Task: estimate the r²SCAN result for B7Co4Nb3 (space group Cmcm) (remark: the magnetic order is undecided).
Answer: largest atomic moment 0.45 μB, magnetisation 0.12 T, size of the spin polarisation at Fermi level 6 % and lead of parallel spins over the best other order 0.0 meV per magnetic atom

Task: estimate the r²SCAN result for Ba2TaO3N (space group Cmc21).
Answer: volume 16 Å³/atom